Computed values

1. Al2Mg (No. 70): SG4 electronic DOS in a window of about ±0.4 eV centered on the Fermi energy 0.423 states/eV per atom
2. Al6CuAg (No. 225), neutral O interstitial, simulation box of 32 atoms: r2SCAN+rVV10 electronic DOS in a window of about ±0.4 eV centered on the Fermi energy 0.338 states/eV per atom